W on Ga's site with added F near the interface of amorphous HfO2 on amorphous InGaZnO4 (2.8 Å into the amorphous InGaZnO4 from interface 1) was studied in DFT-r2SCAN (remark: one site in one model; shallow levels aren't counted; its depth differs with its charge), where its q for E_VBM ≤ E_F ≤ E_CBM in a-InGaZnO4 equals 2 e.